Calculated properties

According to r²SCAN+rVV10, tricarbonyl(trimethylenemethane)ruthenium adsorbed on a full inhibitor layer of 1,3-dimethylimidazol-2-ylidene (bound by IMe → C5H7N2* + ½ H2; 3.8 per nm²), less one molecule per cell, on bare Ru(0001) (1.57 nm² cell) (remark: the adsorbed precursor has a lower state, perhaps behind a barrier) has a shortest distance from the molecule's H to an inhibitor's H of 2.09 Å, a height of the precursor's Ru above the undisturbed layer's top heavy atom of 1.5 Å and a net Bader charge of the adsorbed molecule of -0.07 e.